Simulation summary

- (010) TiVO₄ surface [Cmmm], d_slab = 9.8 Å: BLYP electronic density of states near the Fermi level (within about 0.2 eV) 0.329 states/eV per atom, near-EF spin polarization 99.90 %, highest spin magnetic moment among all atomic sites 1.338 μ_B
- HfTiSi4 [Amm2], (010) surface, 3.6 Å film: AM05 electronic density of states near the Fermi level (within about 0.2 eV) 0.954 states/eV per atom
- (001) rock salt NbC surface, d_slab = 9.0 Å: DFT (LDA) electronic density of states near the Fermi level (within about 0.2 eV) 0.413 states/eV per atom
- Hf3TiSe8 [C2/m], sheet, 2 layers: DFT (LDA) (remark: doubtful) electronic density of states near the Fermi level (within about 0.2 eV) 0.121 states/eV per atom
- (001) rutile MoO₂ surface, d_slab = 8.0 Å: DFT-PBEsol (remark: doubtful: a missing or small moment may come from starting with too little spin, or none) electronic density of states near the Fermi level (within about 0.2 eV) 0.582 states/eV per atom
- AuIn2 [Fm-3m], (111) surface, 15.1 Å film: DFT-PBE electronic density of states near the Fermi level (within about 0.2 eV) 0.404 states/eV per atom
- (100) NbSiAs surface [P4/nmm], d_slab = 7.0 Å: DFT-r2SCAN electronic density of states near the Fermi level (within about 0.2 eV) 0.524 states/eV per atom
- TiNbInC [P-6m2], (11-20) surface, 4.7 Å film: DFT-r2SCAN (remark: doubtful) electronic density of states near the Fermi level (within about 0.2 eV) 0.481 states/eV per atom
- (10-10) TaN surface [P-62m], d_slab = 10.5 Å: DFT-PBEsol electronic density of states near the Fermi level (within about 0.2 eV) 0.436 states/eV per atom
- rock-salt InN [Fm-3m], (001) surface, 4.7 Å film: PBE+D3 (remark: doubtful) electronic density of states near the Fermi level (within about 0.2 eV) 0.118 states/eV per atom
- Co [Fm-3m], (111) surface, 4.1 Å film: DFT (LDA) electronic density of states near the Fermi level (within about 0.2 eV) 0.833 states/eV per atom, near-EF spin polarization -58.07 %, highest spin magnetic moment among all atomic sites 1.694 μ_B
- FeCl₂ [R-3m], two-dimensional (2D) nanosheet, number of layers: 1: DFT-PBE electronic density of states near the Fermi level (within about 0.2 eV) 0.846 states/eV per atom, near-EF spin polarization -100 %, highest spin magnetic moment among all atomic sites 3.409 μ_B
- SnGe₃ [C2/m]: DFT-PBE electronic density of states near the Fermi level (within about 0.2 eV) 0.084 states/eV per atom
- Ni2Au [C2/m]: DFT-PBEsol electronic density of states near the Fermi level (within about 0.2 eV) 1.556 states/eV per atom, near-EF spin polarization -74.43 %, highest spin magnetic moment among all atomic sites 0.663 μ_B
- (110) delta-TiN surface, d_slab = 9.0 Å: DFT-PBE electronic density of states near the Fermi level (within about 0.2 eV) 0.397 states/eV per atom
- (001) orthorhombic PdSi surface, d_slab = 15.2 Å: DFT (LDA) electronic density of states near the Fermi level (within about 0.2 eV) 0.380 states/eV per atom
- (111) fluorite-type AuGa₂ surface, d_slab = 10.7 Å: DFT-PBE electronic density of states near the Fermi level (within about 0.2 eV) 0.471 states/eV per atom
- (11-20) CoPt surface [R-3m], d_slab = 8.0 Å: DFT-r2SCAN electronic density of states near the Fermi level (within about 0.2 eV) 0.951 states/eV per atom, near-EF spin polarization -71.07 %, highest spin magnetic moment among all atomic sites 2.164 μ_B
- Sc3Pb [I4/mmm], (100) surface, 4.3 Å film: BLYP electronic density of states near the Fermi level (within about 0.2 eV) 1.862 states/eV per atom
- NbW2S6 [Cm], sheet, 1 layer: DFT (LDA) electronic density of states near the Fermi level (within about 0.2 eV) 0.343 states/eV per atom
- (110) LiSc₂Pt surface [Fm-3m], d_slab = 9.2 Å: r²SCAN+rVV10 electronic density of states near the Fermi level (within about 0.2 eV) 0.993 states/eV per atom
- Y₂Ni₂Ge, (100)-oriented film, thickness ≈ 8 Å, indices referred to the ordered cell, Cu substituted for the outermost Ni: DFT-PBEsol electronic density of states near the Fermi level (within about 0.2 eV) 0.817 states/eV per atom
- La, (10-10)-oriented film, ca. 10 Å thick, outermost lanthanum exchanged for yttrium: DFT-PBEsol electronic density of states near the Fermi level (within about 0.2 eV) 2.022 states/eV per atom
- (0001) Pt₂Ga₃ surface [P-3m1], d_slab = 10.4 Å: DFT-PBEsol (remark: doubtful) electronic density of states near the Fermi level (within about 0.2 eV) 0.244 states/eV per atom
- (010) CoTe₂ surface [Pnnm], d_slab = 12.4 Å: DFT-PBE electronic density of states near the Fermi level (within about 0.2 eV) 0.461 states/eV per atom
- (010) TiVSi₄ surface [Amm2], d_slab = 6.9 Å: rVV10 electronic density of states near the Fermi level (within about 0.2 eV) 0.537 states/eV per atom
- RuIr [P-6m2]: DFT-PBE electronic density of states near the Fermi level (within about 0.2 eV) 0.868 states/eV per atom, ⟨vF⟩ 5.607 10⁵ m/s
- (100) C49 TiSi₂ surface, d_slab = 5.3 Å: DFT (LDA) electronic density of states near the Fermi level (within about 0.2 eV) 0.875 states/eV per atom
- ScAgGe, (10-10)-oriented film, thickness ≈ 8 Å, indices referred to the ordered cell, Au substituted for the outermost Ag: DFT (LDA) electronic density of states near the Fermi level (within about 0.2 eV) 0.522 states/eV per atom
- (110) B2 AlRu surface, d_slab = 4.2 Å: DFT (LDA) electronic density of states near the Fermi level (within about 0.2 eV) 1.538 states/eV per atom
- Fe, (001)-oriented film, ca. 10 Å thick, outermost iron exchanged for ruthenium: DFT (LDA) electronic density of states near the Fermi level (within about 0.2 eV) 1.096 states/eV per atom, near-EF spin polarization 23.56 %, highest spin magnetic moment among all atomic sites 2.493 μ_B
- (100) beta-Sn surface, d_slab = 14.8 Å: DFT-PBE (remark: doubtful: the k-mesh, or the interpolation on it, may be too coarse) electronic density of states near the Fermi level (within about 0.2 eV) 0.579 states/eV per atom